DFT results

Compound & Space group & Theory & Zn₂SnGeN₄–Zn₂SiGeN₄ mixing energy (Pc endmembers as reference) [meV/atom] \\
\hline
Zn₄SnSiGe₂N₈ & P1 & PBE+D3(BJ) & -1.264 \\